Computed values

| Compound | Space group | Theory | Remark | Energy relative to the composition-weighted average of Cu2InGaS4 and Cu2InGaSe4 in their I-42m forms [meV per atom] |
|---|---|---|---|---|
| Cu2InGaSe3S | No. 8 | LDA | doubtful: it includes the strain energy of another functional's geometry | 1.462 |